Simulation summary

crystal & space group & system & method & remark & result \\
\hline
low-density non-crystalline InGaZnO$_{4}$ (mass density 5.53 g/cm³) & - & O atom (bonded to 1 In and 2 Ga; 3.48 Å from the defect) at interstitial H (charge +1; as a hydroxyl; nearest metals In at 2.5 Å, In at 2.6 Å, Ga at 2.9 Å, In at 3.2 Å and In at 3.5 Å) & r2SCAN meta-GGA & not checked against measurements; a learned potential made the glass; without the cell's charged background, about 0.2 eV higher per unit of positive charge; with the core hole its sign may differ & O 1s binding energy shift in the initial-state approximation, relative to the O mean in the pristine film 0.91 eV; initial-state contribution to the O 1s binding energy shift, referenced to the same atom with no defect present 0.07 eV \\
the reaction Ru(CH2CHCHCH2)(PhEt)* → Ru(cyclo[C(CH2CH2)CHCHCHCHCH])(CH2CHCHCH2)* + H* on Ru(10-15) precovered with 5.9 CO per nm² & - & 1.69 nm² cell, PhEt: ethylbenzene & harmonic transition-state theory on rev-vdW-DF2 & this method missed its lab check on clean surfaces' barriers; any barrier to entering the layer is left out; may be too fast, as any rise to the separated fragments isn't counted & log10 of the reactive sticking coefficient at 300 °C, neglecting site blocking by the layer 0.0 \\
bare m-HfO$_{2}$(001) surface & - & F atom (bonded to 2 Hf of the surface; F-surface Hf 2.08 to 2.16 Å) of reacted hexafluorobutadiene (split into C4F4 (on Hf and O) and 2 × F (on Hf)), coverage 0.95 per nm² & PBEsol ΔSCF on r2SCAN+rVV10 geometries & not checked against measurements; the surface is metastable, as it has a lower form; other products may be lower & F 1s binding energy shift with respect to the F–C (1.31 Å) F of the free C$_{4}$F$_{6}$ molecule -4.49 eV \\
β-Ga$_{2}$O$_{3}$ & - & Tc at the Ga position, charge +3, spin 1/2, on the Ga site with 4 O at a mean 1.84 Å, about Cs symmetry, nucleus: O with 1 Tc at 1.75 Å and 1 Ga at 2.18 Å, 1.75 Å from the atom with the most spin & HSE06 hybrid DFT & - & isotropic ¹⁷O HFCC -3.06 MHz; uniaxial hyperfine constant b of the oxygen-17 nucleus (A∥ = a + 2b) -12.4 MHz; electric quadrupole interaction constant eQV_zz/h of O-17 3.39 MHz; quadrupole asymmetry parameter 0.84; net unpaired spin inside the atomic Voronoi polyhedron 0.048 electrons; s-orbital spin population in the atom's PAW sphere 0.001 electrons \\
third transition state in the aqueous oxidation of the Si-Si bond of SiH2(NH2)-SiH3 (a cluster model of silicon-rich nitride) by H2O2 & - & 3 further explicit waters, etchant at 1 mol/L, multistep oxidation; at this point: 2 Si-O bonds form, Si-Si breaks and O-O breaks & B3LYP-D4/C-PCM & - & r(Si–Si_leaving) 2.480 Å; magnitude of the imaginary frequency ν‡ 521 1/cm; length of the forming Si–O bond 2.920 Å; angle between the forming bond and the leaving-group bond 95 degrees \\
α-Al$_{2}$O$_{3}$ & - & defect pair of C at the O position and La at the Al position, charge +1, spin 1/2, about C1 symmetry, nucleus: Al with 4 O at 1.75 to 2.14 Å and 1 C at 1.94 Å, 1.94 Å from the atom with the most spin & r2SCAN on HSE06 geometries & this charge is never the stable one; the sign means little, as η is near 1 & e²qQ/h of ²⁷Al -9.56 MHz \\
W substituting for Cu at the Σ5 (210)[001] symmetric tilt grain boundary in fcc Cu & - & one W atom per 0.14 nm² of boundary, pulled along its normal at 0 K with the lateral lattice held, 30-site bicrystal 3.6 Å across at its narrowest with boundaries 12 Å apart, strain counted from the clean bicrystal's length, tension positive & r2SCAN meta-GGA & - & normal stress at 0% strain -4.2 GPa; normal stress at 3% strain 2.6 GPa; normal stress at 6% strain 8.5 GPa; normal stress at 9% strain 13.1 GPa; normal stress at 12% strain 16.6 GPa; normal stress at 15% strain 19.1 GPa \\
4H-SiC(0001) slab whose top-layer Si atoms are each capped with a single H & - & etch step (*C)3Si• + SF4(g) → (*C)3SiF + SF3(g) (the dangling bond taking F from SF4), 0.98 nm² cell & r2SCAN+rVV10 & this method missed its lab check on barriers; on the hexagonally stacked one of this polytype's two terraces; semilocal DFT tends to lower or remove radicals' barriers & E$_{act}$ (adsorbed reactants → TS) 0.51 eV; TS energy relative to isolated reactants 0.16 eV; reverse barrier height measured from the adsorbed product state 2.96 eV; effective barrier (largest energy rise from an earlier to a later state along the pathway, including desorption) 0.51 eV \\
O-deficient site (V_O) with added N close to the a-HfO$_{2}$/a-InGa$_{3}$Zn$_{2}$O$_{8}$ interface & - & 5.8 Å into the amorphous HfO2 from interface 1 & HSE06 hybrid DFT & one site in one model; a lower structure may be missing; includes a wider rearrangement of the stack; not checked against measurements & passivation reaction energy at the midgap Fermi level of amorphous InGa$_{3}$Zn$_{2}$O$_{8}$, chemical potential set by N$_{2}$ molecules (negative if exothermic) 0.40 eV; passivation reaction energy with NH$_{3}$ as source and 3/2 H$_{2}$ as by-product, E$_{F}$ at mid-gap of amorphous InGa$_{3}$Zn$_{2}$O$_{8}$ (negative if exothermic) 1.51 eV \\
CoAl & Pm$\bar{3}$m & in uniaxial strain normal to (110), lateral lattice held & r2SCAN meta-GGA & not checked against measurements; run without spin, though a magnetic state lies lower at the highest stress; approximate; only a few wavevectors were tested & σ$_{true}$ at first loss of stability (elastic instability) 34.7 GPa; relative elongation ΔL/L$_{0}$ at the first loss of stability 14.3 % \\
rock salt PbSe & Fm$\bar{3}$m & Y at the Pb position & r2SCAN+rVV10 & - & QTAIM charge of the Y atom with the defect in the +1 charge state 1.95 e \\
amorphous SiBCN with 8% H (modelled as Si28B24N54C8H10) & - & reaction Si-N + CH3OH → Si-OCH3 + H-N of one molecule with one Si-N bond, at one 1.84 Å bond picked for a low transition state and for a low product, with the attacked Si bonded to 4 N, and the leaving N to 3 Si at angles of 108° and 129° to the bond & r2SCAN on r2SCAN+rVV10 geometries & barely checked against measurements; the glass is a bond-switching model; this glass's gap and easiest reactions may be those of defects; probably about 0.2 eV too low, to judge by coupled cluster on molecules & relative TS energy ΔE$_{TS}$ (w.r.t. the gas-phase reactant and guest-free glass) -0.23 eV; E$_{act}$ with respect to the molecule's most favorable state next to the bond 0.42 eV \\
amorphous In-Ga-Zn-O (In:Ga:Zn = 4:1:1) & - & O atom (bonded to 3 In and 1 Ga at 1.93 to 2.24 Å), defect-free, quenched sample 5 & r2SCAN with semicore states & such values missed their lab check; a learned potential made the glass; the sign means little, as η is near 1 & ¹⁷O quadrupolar coupling constant C_Q 1.79 MHz \\
amorphous In-Ga-Zn-O (In:Ga:Zn = 2:3:1) & - & Ga atom (bonded to 5 O; 3.58 Å from the defect) at interstitial H (charge -1; as H on metal; nearest metals Zn at 1.6 Å, Zn at 1.8 Å, In at 2.6 Å, Ga at 3.1 Å and Ga at 3.4 Å) & r2SCAN meta-GGA & such values missed their lab check; a learned potential made the glass; usually not the lowest form at this charge; includes a lasting rearrangement of the glass & nuclear quadrupole coupling constant C_Q of ⁷¹Ga 16.0 MHz; η (EFG) 0.57 \\
α-cristobalite SiO2(101) with 4.9 single silanols per nm² & - & etch step (*NH)SiF3 + HF(g) → *NH2 + SiF4(g) (HF breaking the last Si-N back bond), 1.63 nm² cell & HSE06-D3(BJ)//r2SCAN+rVV10 & the reference surface relaxed to a lower form & theoretical HOMO–LUMO gap of the thin slab before the step, including surface states 7.24 eV; E$_{HOMO}$ (slab, before reaction, vs. vacuum) -8.71 eV; pre-reaction lowest unoccupied energy level of the slab with respect to vacuum -1.46 eV; theoretical E$_{LUMO}$ − E$_{HOMO}$ of the reacted thin slab (surface states counted, any gas product removed) 6.18 eV; E$_{HOMO}$ − E$_{vac}$ of the slab (after the step, any gaseous product desorbed) -7.52 eV; E$_{LUMO}$ of the reacted slab (E$_{vac}$ = 0, any gas product removed) -1.34 eV \\
third transition state of the Si-Ge bond rupture mechanism in the wet etching of SiGe by aqueous NH$_{2}$O⁻ (cluster model Si(GeH$_{3}$)$_{3}$-GeH$_{3}$) & - & 3 further explicit waters, etchant at 1 mol/L, associative path; at this point: H transfer & B3LYP-D4/C-PCM & - & Si–Ge_LG distance (LG: leaving group) 4.736 Å; magnitude of the imaginary frequency ν‡ 1291 1/cm \\